Calculated properties

* β-Ga2O3, interstitial iron (Fe_i), q = +3, spin state 2S = 5: GGA-PBEsol (remark: rough, as a distortion around the defect is nearly unstable) on-site force constant of Fe (softest direction) 14.2 eV/Å², on-site force constant of Fe (intermediate direction) 17.7 eV/Å², on-site force constant of Fe (stiffest direction) 23.8 eV/Å²